With r²SCAN, we obtain for Bi$_2$Ni$_2$Ba [C2/m] an average atomic basin volume of barium from Bader analysis of 27.7 Å^3, an average atomic basin volume of nickel from Bader analysis of 16.6 Å^3 and an average atomic basin volume of bismuth from Bader analysis of 31.3 Å^3.
With r2SCAN+rVV10, we obtain for C$_{15}$H$_{13}$ClI$_2$N$_2$O$_3$ [P$\bar{1}$] an average atomic basin volume of carbon from Bader analysis of 9.8 Å^3, an average atomic basin volume of hydrogen from Bader analysis of 5.7 Å^3, an average atomic basin volume of oxygen from Bader analysis of 16.1 Å^3, an average atomic basin volume of nitrogen from Bader analysis of 11.9 Å^3, an average atomic basin volume of iodine from Bader analysis of 45.1 Å^3 and an average atomic basin volume of chlorine from Bader analysis of 30.0 Å^3.
With r2SCAN+rVV10, we obtain for CaAgSb [P63/mmc] a V$_{zz}$ at the Sb nucleus of -12.4 ×10²¹ V/m², a η of the EFG at Sb of 0.00, a magnitude of the Sb quadrupole coupling constant of 163 MHz and a highest ν$_{NQR}$(Sb) of 49.0 MHz.
Calculations on CoCl$_2$·H$_2$O [Pna2$_1$] with r2SCAN+U+rVV10 shifted to the HSE06 gap yield a long-wavelength refractive index of 1.75, an electronic contribution to the dielectric constant of 3.08, an index of refraction at 589 nm of 1.78, a zero-frequency electronic birefringence Δn(0) of 0.026, a birefringence at 589 nm of 0.028 and a ν$_d$ of 41.
With r²SCAN, we obtain for Ga$_4$ZnIr$_3$Y$_2$ [P$\bar{4}$m2] an yttrium 4d occupation number per atom of 1.9, a band center ε_4d − E$_F$ of occupied Y states of -2.86 eV, an iridium 5d occupation number per atom of 8.2, a band center ε_5d − E$_F$ of occupied Ir states of -2.75 eV, a zinc 3d occupation number per atom of 9.9 and a band center ε_3d − E$_F$ of occupied Zn states of -7.63 eV.
Calculations on Zn$_3$Ag$_6$F$_{14}$ [P3] with HSE yield a max abs(m) in Ag atomic spheres of 0.22 Bohr magnetons.
Calculations on Ga$_2$Ni$_2$YLa [P$\bar{3}$m1] with r²SCAN yield a real permittivity ε′ at 633 nm of -6.3 and an imaginary part of the dielectric constant at a wavelength of 633 nm of 14.
Calculations on MnFe3Al [P21/c] with r²SCAN yield a modulus of rigidity of 69.0 GPa, an elastic modulus (E) of 174 GPa, a Poisson ratio of 0.26, a mass per unit volume of 6.58 g/cm³, an inverse volume compressibility of 123 GPa and a universal anisotropy index (5G_V/G$_R$ + K$_V$/K$_R$ − 6) of 2.9.
With r²SCAN, we obtain for In3Sn [Immm] a ρλ along the worst axis of 10.3 ×10⁻¹⁶ Ω m².
With r²SCAN, we obtain for cesium trifluoromethanolate [P2$_1$/c] a conduction-band effective mass of 0.55 m_e.
Calculations on SnInAg$_2$ [P4/mmm] with r²SCAN yield a ΔH$_f$ of 0.09 eV per atom.
With r²SCAN, we obtain for MgNiCu [Imma] a C$_{44}$ of 68.8 GPa, a C$_{55}$ of 65.3 GPa and a C$_{66}$ of 44.8 GPa.
With r²SCAN, we obtain for DyPd2Ga [Pnma] a ρλ along the worst axis of 22.1 ×10⁻¹⁶ Ω m².
With r²SCAN, we obtain for the 193Ir Mössbauer effect in Ga$_3$IrRu$_2$ [P4/mmm] an Ir isomer shift relative to Ir metal of -1.16 mm/s.
With r2SCAN+rVV10, we obtain for C$_{10}$H$_{13}$N$_3$O$_6$ [P1] a conduction-band effective mass of 9.60 m_e.
With r²SCAN, we obtain for Ag$_7$Cu [P4/mmm] a bulk modulus of 108 GPa.